alpha-quartz silicon(IV) oxide [P3_221], vacancy–Ge defect pair (VO–GeSi), charge -1, spin 1/2, about C1 symmetry, nucleus: O with 2 Si at 1.60 to 1.64 Å, 3.71 Å from the atom with the most spin; PBEsol on HSE06 geometries (remark: a lower, rearranged state exists); isotropic ¹⁷O hyperfine coupling a -64.9 MHz; axial ¹⁷O hyperfine coupling b (A∥ = a + 2b) -9.28 MHz; quadrupole coupling eQVzz/h of ¹⁷O -4.44 MHz; net spin on the atom (in its Voronoi cell) 0.064 electrons
m-hafnium(IV) oxide, S-for-O substitution (SO), charge +1, spin 1/2, on the O site with 3 Hf at a mean 2.08 Å, about C1 symmetry, nucleus: O with 4 Hf at 2.13 to 2.29 Å, 2.92 Å from the atom with the most spin; PBEsol on HSE06 geometries (remark: this charge is never the stable one); isotropic ¹⁷O hyperfine coupling a -5.66 MHz; axial ¹⁷O hyperfine coupling b (A∥ = a + 2b) -2.71 MHz; quadrupole coupling eQVzz/h of ¹⁷O -0.82 MHz; net spin on the atom (in its Voronoi cell) 0.017 electrons